Task: estimate the ωB97M-V//r2SCAN+rVV10 result for the reaction N-H* + AlHMe2 → N-AlMe2* + H2 (first ligand exchange) on AlN(10-10) surface with every top-layer Al capped by one NH2 and every top-layer N capped by one H (surface cell area 0.93 nm²) (remark: not checked against measurements; includes a rearrangement after desorption).
Answer: desorption energy of the gaseous product -1.07 eV